compound, space group, case, expt., method, remark, result
tetragonal HfTi2N3, I4/mmm, "(110) slab, t_film = 4.3 Å", -, PET-OMAD-S (machine-learned potential), -, surface energy 1.4 J/m2
α-quartz silicon(IV) oxide, P3221, "(0001) slab, t_film = 7.3 Å", SiO2 (amorphous): ionisation energy 9.4 eV, DFT (PBEsol), -, ionization potential 8.5 eV
WC-type VN, P-6m2, "(11-20) surface, 5.5 Å film", -, RPBE, doubtful: it includes the strain energy of another functional's geometry, surface energy 2.9 J/m2
rhombohedral PbGeCSi, R3m, "Va(C)^0 defect, 28 atoms per supercell", -, DFT (PBE), -, largest shift of a host atom 0.350 Å